BiAu₃Na₂KSb [R3m] | LDA | incompressibility 35 GPa
HgZnSn2Bi4 [I-4] | LDA | incompressibility 42 GPa
Zn₂CdSeTe₂ [P3m1] | Stillinger-Weber (force field) | incompressibility 55 GPa
W₈Hg intermetallic [I4/mmm] | PBEsol | incompressibility 279 GPa
Sr2Pb4Sb3As [Cm] | r²SCAN | incompressibility 29 GPa
tantalum molybdenum nitride (TaMo₂N₃) [Amm2] | PET-OMAD-S (machine-learned potential) | incompressibility 328 GPa
Ag₂Ba₂SeTeCl₂ [P4mm] | PBEsol | incompressibility 40 GPa
Cu2InAlSSe3 [P1] | PBEsol | incompressibility 71 GPa
La2Si2Te [R-3m] | PET-OMat-S (machine-learned potential) | incompressibility 62 GPa
PdNiSn₄ intermetallic [P4/mmm] | MACE-MPA-0 (machine-learned potential) | incompressibility 76 GPa
lead mercury telluride (PbHg₃Te₄) [P4̄3m] | PBEsol | incompressibility 37 GPa
CuAuSn [F-43m] | HSE06 | incompressibility 91 GPa
ScRbSbH [P3m1] | PBEsol | incompressibility 20 GPa
K₃F₂Br [Immm] | SevenNet-0 (machine-learned potential) | incompressibility 21 GPa
Y₆ZnHg₃In₂ intermetallic [I4mm] | PBEsol | incompressibility 70 GPa
silver scandium germanide (Ag₂ScGe) [P4/mmm] | LDA | incompressibility 109 GPa
potassium tin hydride (K₂SnH₆) [Fm3̄m] | MACE-MPA-0 (machine-learned potential) | incompressibility 13 GPa
Ti₅Fe intermetallic [P4/mmm] | MACE-MPA-0 (machine-learned potential) | incompressibility 142 GPa
YSc2S3 [P-3m1] | r²SCAN | incompressibility 103 GPa
La₇Al intermetallic [Fm3̄m] | SevenNet-0 (machine-learned potential) | incompressibility 27 GPa
VPt3Zn2 [P4/mmm] | PET-OMat-S (machine-learned potential) | incompressibility 185 GPa
D019 Mg₃Y [P6₃/mmc] | PBEsol | incompressibility 43 GPa
SrCa₃Cu intermetallic [Pm3̄m] | PET-OMAD-S (machine-learned potential) | incompressibility 22 GPa
Ni5PdB6 [Cm] | PBEsol | incompressibility 203 GPa